[scalar-relativistic r2SCAN] two-atom system of uncharged Ca and Re in free space, different orbitals for different spins, lowest state found: ⟨S^2⟩ at 0.3 Å separation = 0.76, ⟨S^2⟩ at 0.35 Å separation = 0.76, ⟨S^2⟩ at 0.4 Å separation = 0.76, ⟨S^2⟩ at 0.45 Å separation = 0.76, ⟨S^2⟩ at 0.5 Å separation = 0.76, ⟨S^2⟩ at 0.6 Å separation = 0.75
[scalar-relativistic r2SCAN] two-atom system of uncharged In and Bi in free space, different orbitals for different spins, lowest state found: ⟨S^2⟩ at 0.4 Å separation = 2.00, ⟨S^2⟩ at 0.45 Å separation = 1.00, ⟨S^2⟩ at 0.5 Å separation = 1.00, ⟨S^2⟩ at 0.6 Å separation = 6.01, ⟨S^2⟩ at 0.7 Å separation = 2.01, ⟨S^2⟩ at 0.8 Å separation = 2.01
[scalar-relativistic r2SCAN] two-atom system of uncharged N and V in free space, different orbitals for different spins, lowest state found: ⟨S^2⟩ at 0.8 Å separation = 2.00, ⟨S^2⟩ at 0.9 Å separation = 2.00, ⟨S^2⟩ at 1 Å separation = 2.00, ⟨S^2⟩ at 1.1 Å separation = 2.00, ⟨S^2⟩ at 1.2 Å separation = 2.01, ⟨S^2⟩ at 1.3 Å separation = 2.01
[scalar-relativistic r2SCAN] two-atom system of uncharged O and Co in free space, different orbitals for different spins, lowest state found: ⟨S^2⟩ at 0.4 Å separation = 3.83, ⟨S^2⟩ at 0.45 Å separation = 3.75, ⟨S^2⟩ at 0.5 Å separation = 3.75, ⟨S^2⟩ at 0.6 Å separation = 3.75, ⟨S^2⟩ at 0.7 Å separation = 3.75, ⟨S^2⟩ at 0.8 Å separation = 3.75
[scalar-relativistic r2SCAN] two-atom system of uncharged V and Bi in free space, different orbitals for different spins, lowest state found: ⟨S^2⟩ at 0.7 Å separation = 0.00, ⟨S^2⟩ at 0.8 Å separation = 0.00, ⟨S^2⟩ at 0.9 Å separation = 0.00, ⟨S^2⟩ at 1 Å separation = 0.00, ⟨S^2⟩ at 1.1 Å separation = 0.00, ⟨S^2⟩ at 1.2 Å separation = 6.16
[scalar-relativistic r2SCAN] an isolated pair of neutral Zn and Ge atoms, lowest electronic state found, spin-unrestricted: ⟨S^2⟩ at 0.25 Å separation = 0.00, ⟨S^2⟩ at 0.3 Å separation = 0.00, ⟨S^2⟩ at 0.35 Å separation = 2.00, ⟨S^2⟩ at 0.4 Å separation = 2.00, ⟨S^2⟩ at 0.45 Å separation = 2.00, ⟨S^2⟩ at 0.5 Å separation = 0.00
[scalar-relativistic r2SCAN] an isolated pair of neutral Li and Fe atoms, lowest electronic state found, spin-unrestricted: ⟨S^2⟩ at 0.07 Å separation = 0.75, ⟨S^2⟩ at 0.1 Å separation = 0.75, ⟨S^2⟩ at 0.125 Å separation = 0.75, ⟨S^2⟩ at 0.15 Å separation = 0.75, ⟨S^2⟩ at 0.2 Å separation = 0.75, ⟨S^2⟩ at 0.25 Å separation = 0.75
[scalar-relativistic r2SCAN] an isolated pair of neutral Ag and La atoms, lowest electronic state found, spin-unrestricted: ⟨S^2⟩ at 2.4 Å separation = 2.01
[scalar-relativistic r2SCAN] an isolated pair of neutral Cl atoms, lowest electronic state found, spin-unrestricted: ⟨S^2⟩ at 0.15 Å separation = 2.00, ⟨S^2⟩ at 0.2 Å separation = 2.00, ⟨S^2⟩ at 0.25 Å separation = 2.00, ⟨S^2⟩ at 0.3 Å separation = 2.00, ⟨S^2⟩ at 0.35 Å separation = 0.00, ⟨S^2⟩ at 0.4 Å separation = 0.00
[scalar-relativistic r2SCAN] two-atom system of uncharged H and Pd in free space, different orbitals for different spins, lowest state found: ⟨S^2⟩ at 0.05 Å separation = 0.75, ⟨S^2⟩ at 0.07 Å separation = 0.75, ⟨S^2⟩ at 0.1 Å separation = 0.75, ⟨S^2⟩ at 0.125 Å separation = 0.75, ⟨S^2⟩ at 0.15 Å separation = 0.75, ⟨S^2⟩ at 0.2 Å separation = 0.75
[scalar-relativistic r2SCAN] two-atom system of uncharged N and Pb in free space, different orbitals for different spins, lowest state found: ⟨S^2⟩ at 0.2 Å separation = 0.75, ⟨S^2⟩ at 0.25 Å separation = 0.76, ⟨S^2⟩ at 0.3 Å separation = 0.75, ⟨S^2⟩ at 0.35 Å separation = 0.75, ⟨S^2⟩ at 0.4 Å separation = 0.75, ⟨S^2⟩ at 0.45 Å separation = 0.76
[scalar-relativistic r2SCAN] two-atom system of uncharged Sr and Cs in free space, different orbitals for different spins, lowest state found: ⟨S^2⟩ at 0.35 Å separation = 3.76, ⟨S^2⟩ at 0.4 Å separation = 0.76, ⟨S^2⟩ at 0.45 Å separation = 0.76, ⟨S^2⟩ at 0.5 Å separation = 3.76, ⟨S^2⟩ at 0.6 Å separation = 0.94, ⟨S^2⟩ at 0.7 Å separation = 0.76
[scalar-relativistic r2SCAN] an isolated pair of neutral N and Ba atoms, lowest electronic state found, spin-unrestricted: ⟨S^2⟩ at 1.8 Å separation = 0.76
[scalar-relativistic r2SCAN] two-atom system of uncharged Si and Zr in free space, different orbitals for different spins, lowest state found: ⟨S^2⟩ at 1.1 Å separation = 2.02, ⟨S^2⟩ at 1.2 Å separation = 2.01, ⟨S^2⟩ at 1.3 Å separation = 2.01, ⟨S^2⟩ at 1.4 Å separation = 2.00, ⟨S^2⟩ at 1.5 Å separation = 2.01, ⟨S^2⟩ at 1.6 Å separation = 2.01
[scalar-relativistic r2SCAN] an isolated pair of neutral Cr and Sb atoms, lowest electronic state found, spin-unrestricted: ⟨S^2⟩ at 0.3 Å separation = 1.76, ⟨S^2⟩ at 0.35 Å separation = 0.75, ⟨S^2⟩ at 0.4 Å separation = 0.76, ⟨S^2⟩ at 0.45 Å separation = 3.77, ⟨S^2⟩ at 0.5 Å separation = 0.76, ⟨S^2⟩ at 0.6 Å separation = 0.76
[scalar-relativistic r2SCAN] two-atom system of uncharged As and Ag in free space, different orbitals for different spins, lowest state found (remark: the basis may hold a barely bound electron too tightly): ⟨S^2⟩ at 0.35 Å separation = 1.00
[scalar-relativistic r2SCAN] two-atom system of uncharged Sr and La in free space, different orbitals for different spins, lowest state found: ⟨S^2⟩ at 1.4 Å separation = 8.76, ⟨S^2⟩ at 1.5 Å separation = 8.76, ⟨S^2⟩ at 1.6 Å separation = 3.76, ⟨S^2⟩ at 1.8 Å separation = 3.77, ⟨S^2⟩ at 2 Å separation = 3.78, ⟨S^2⟩ at 2.2 Å separation = 3.82
[scalar-relativistic r2SCAN] two-atom system of uncharged Ni and Sn in free space, different orbitals for different spins, lowest state found: ⟨S^2⟩ at 2.2 Å separation = 0.55
[scalar-relativistic r2SCAN] an isolated pair of neutral Ca and Fe atoms, lowest electronic state found, spin-unrestricted: ⟨S^2⟩ at 1.1 Å separation = 0.00, ⟨S^2⟩ at 1.2 Å separation = 0.00, ⟨S^2⟩ at 1.3 Å separation = 0.00, ⟨S^2⟩ at 1.4 Å separation = 2.01, ⟨S^2⟩ at 1.5 Å separation = 2.03, ⟨S^2⟩ at 1.6 Å separation = 2.05
[scalar-relativistic r2SCAN] two-atom system of uncharged He and Ga in free space, different orbitals for different spins, lowest state found: ⟨S^2⟩ at 0.07 Å separation = 3.75, ⟨S^2⟩ at 0.1 Å separation = 3.75, ⟨S^2⟩ at 0.125 Å separation = 3.75, ⟨S^2⟩ at 0.15 Å separation = 3.75, ⟨S^2⟩ at 0.2 Å separation = 3.75, ⟨S^2⟩ at 0.25 Å separation = 3.75
[scalar-relativistic r2SCAN] two-atom system of uncharged Mg and Br in free space, different orbitals for different spins, lowest state found: ⟨S^2⟩ at 1.2 Å separation = 0.75, ⟨S^2⟩ at 1.3 Å separation = 0.75, ⟨S^2⟩ at 1.4 Å separation = 0.75, ⟨S^2⟩ at 1.5 Å separation = 0.75, ⟨S^2⟩ at 1.6 Å separation = 0.75, ⟨S^2⟩ at 1.8 Å separation = 0.75
[scalar-relativistic r2SCAN] an isolated pair of neutral Ge and Xe atoms, lowest electronic state found, spin-unrestricted: ⟨S^2⟩ at 0.3 Å separation = 2.01, ⟨S^2⟩ at 0.35 Å separation = 1.00, ⟨S^2⟩ at 0.4 Å separation = 1.00, ⟨S^2⟩ at 0.45 Å separation = 6.00, ⟨S^2⟩ at 0.5 Å separation = 6.01, ⟨S^2⟩ at 0.6 Å separation = 6.00
[scalar-relativistic r2SCAN] two-atom system of uncharged Li and Pb in free space, different orbitals for different spins, lowest state found: ⟨S^2⟩ at 0.4 Å separation = 0.76, ⟨S^2⟩ at 0.45 Å separation = 0.76, ⟨S^2⟩ at 0.5 Å separation = 0.76, ⟨S^2⟩ at 0.6 Å separation = 0.76, ⟨S^2⟩ at 0.7 Å separation = 0.76, ⟨S^2⟩ at 0.8 Å separation = 0.75
[scalar-relativistic r2SCAN] an isolated pair of neutral Sr and Tc atoms, lowest electronic state found, spin-unrestricted: ⟨S^2⟩ at 0.3 Å separation = 0.75, ⟨S^2⟩ at 0.35 Å separation = 1.75, ⟨S^2⟩ at 0.4 Å separation = 0.75, ⟨S^2⟩ at 0.45 Å separation = 0.75, ⟨S^2⟩ at 0.5 Å separation = 0.75, ⟨S^2⟩ at 0.6 Å separation = 0.75
[scalar-relativistic r2SCAN] two-atom system of uncharged Si and W in free space, different orbitals for different spins, lowest state found: ⟨S^2⟩ at 2 Å separation = 2.02, ⟨S^2⟩ at 2.2 Å separation = 6.17
[scalar-relativistic r2SCAN] an isolated pair of neutral Ca and Pt atoms, lowest electronic state found, spin-unrestricted: ⟨S^2⟩ at 0.7 Å separation = 0.00, ⟨S^2⟩ at 0.8 Å separation = 0.00, ⟨S^2⟩ at 0.9 Å separation = 0.00, ⟨S^2⟩ at 1 Å separation = 0.00, ⟨S^2⟩ at 1.1 Å separation = 0.00, ⟨S^2⟩ at 1.2 Å separation = 0.00
[scalar-relativistic r2SCAN] two-atom system of uncharged He and Cr in free space, different orbitals for different spins, lowest state found: ⟨S^2⟩ at 0.05 Å separation = 6.01, ⟨S^2⟩ at 0.07 Å separation = 6.01, ⟨S^2⟩ at 0.1 Å separation = 6.01, ⟨S^2⟩ at 0.125 Å separation = 6.01, ⟨S^2⟩ at 0.15 Å separation = 6.00, ⟨S^2⟩ at 0.2 Å separation = 2.00
[scalar-relativistic r2SCAN] two-atom system of uncharged O and W in free space, different orbitals for different spins, lowest state found: ⟨S^2⟩ at 0.2 Å separation = 0.00, ⟨S^2⟩ at 0.25 Å separation = 0.00, ⟨S^2⟩ at 0.3 Å separation = 0.00, ⟨S^2⟩ at 0.35 Å separation = 0.00, ⟨S^2⟩ at 0.4 Å separation = 0.00, ⟨S^2⟩ at 0.45 Å separation = 0.00
[scalar-relativistic r2SCAN] two-atom system of uncharged K and Ga in free space, different orbitals for different spins, lowest state found: ⟨S^2⟩ at 0.2 Å separation = 6.01, ⟨S^2⟩ at 0.25 Å separation = 2.00, ⟨S^2⟩ at 0.3 Å separation = 2.00, ⟨S^2⟩ at 0.35 Å separation = 0.00, ⟨S^2⟩ at 0.4 Å separation = 0.00, ⟨S^2⟩ at 0.45 Å separation = 0.00
[scalar-relativistic r2SCAN] two-atom system of uncharged Mg and I in free space, different orbitals for different spins, lowest state found: ⟨S^2⟩ at 0.5 Å separation = 3.77, ⟨S^2⟩ at 0.6 Å separation = 0.76, ⟨S^2⟩ at 0.7 Å separation = 0.75, ⟨S^2⟩ at 0.8 Å separation = 0.75, ⟨S^2⟩ at 0.9 Å separation = 0.75, ⟨S^2⟩ at 1 Å separation = 0.75
[scalar-relativistic r2SCAN] an isolated pair of neutral Sc and Ba atoms, lowest electronic state found, spin-unrestricted: ⟨S^2⟩ at 2 Å separation = 3.78, ⟨S^2⟩ at 2.2 Å separation = 3.83, ⟨S^2⟩ at 2.4 Å separation = 3.80, ⟨S^2⟩ at 2.6 Å separation = 3.91
[scalar-relativistic r2SCAN] two-atom system of uncharged Cl and Ir in free space, different orbitals for different spins, lowest state found: ⟨S^2⟩ at 1.3 Å separation = 2.01, ⟨S^2⟩ at 1.4 Å separation = 2.02, ⟨S^2⟩ at 1.5 Å separation = 2.02, ⟨S^2⟩ at 1.6 Å separation = 2.02, ⟨S^2⟩ at 1.8 Å separation = 2.03, ⟨S^2⟩ at 2 Å separation = 2.01